Simulation summary

Crystal	Space group	System	Functional	Result
NaYOsH6	F-43m	at 8 GPa	DFT-LDA	lowest q = 0 optical phonon frequency ν_opt (minus sign if imaginary) 191.0 1/cm
Mg2SrBa3S6	Cm, monoclinic	-	DFT (PBEsol)	calculated E_g 2.1 eV
SnRhCa	P4/nmm, tetragonal	-	r2SCAN+D3(BJ)-ATM	calculated E_g 0.0 eV
SbAsTeSe2	Cm	-	ωB97X	calculated direct band gap 4.281 eV
SiGeS2	Cm, monoclinic	-	vdW-DF3-opt2	volume 23 Å³/atom
TiSi2C3	P3m1, trigonal	uniaxially strained by -1% along [0001]	DFT-LDA	calculated E_g 1.2 eV
Ti2VSiC4	P3m1, trigonal	lattice fixed to that of TaTi2SiC4	hybrid DFT (HSE06)	D(E) averaged from about 0.2 eV below to about 0.2 eV above E_F 0.200 states/eV per atom
NiTiGe	P4/nmm, tetragonal	-	DFT (PBEsol)	D(E) averaged from about 0.2 eV below to about 0.2 eV above E_F 0.497 states/eV per atom; shear modulus (VRH average) 82.58 GPa; Hill-averaged Young's modulus 212.3 GPa; single-crystal elastic constant C11 246.6 GPa; single-crystal elastic constant C12 113.4 GPa; single-crystal elastic constant C13 114.3 GPa